DFT results

crystal & case & functional & remark & minimum bond distance r$_{min}$(Xe–F) [Å] & longest Xe-F bond distance [Å] & height above the topmost non-hydrogen atom of the adsorbate-free surface [Å] \\
\hline
a-Al$_2$O$_3$ (7.2 OH/nm²) & Xe atom (bonded to 2 F) of intact adsorbed XeF2, surface concentration Γ = 0.90 nm⁻² & r2SCAN+rVV10 & one small patch, and a learned potential made the glass; the surface is metastable, as it has a lower form; at best metastable, as a reacted form is lower & 1.95 & 2.13 & 0.6 \\